wurtzite AlN [P63mc], vacancy of Al next to a vacancy of N, net spin 0 μB at charge 0 and 1 μB at charge -1 by DD-r2SCAN => ΔQ (0/-1) 3.16 amu^½ Å, ΔR_max between charge states 0 and -1 0.43 Å
elemental silicon, Co–C defect pair (Co_i–C_Si), total spin moment of 2 μB in the +1 charge state and 1 μB in the 0 charge state by HSE06 (remark: the pair isn't bound at some charges) => ΔQ (+1/0) 2.45 amu^½ Å, ΔR_max between charge states +1 and 0 0.18 Å
α-aluminum(III) oxide [No. 167], F replacing O, total spin moment of 0 μB in the +1 charge state and 1 μB in the 0 charge state by DD-r2SCAN (remark: one charge is never the lowest (negative U)) => ΔQ (+1/0) 2.72 amu^½ Å, ΔR_max between charge states +1 and 0 0.48 Å
4H-carborundum, vacancy–P defect pair (v_C–P_C), one C(h) and one C(k) site, total magnetic moment 1 μB in charge state +2 and 0 μB in charge state +1, metastable configuration for charge +2 by r2SCAN => ΔQ (+2/+1) 1.64 amu^½ Å, ΔR_max between charge states +2 and +1 0.17 Å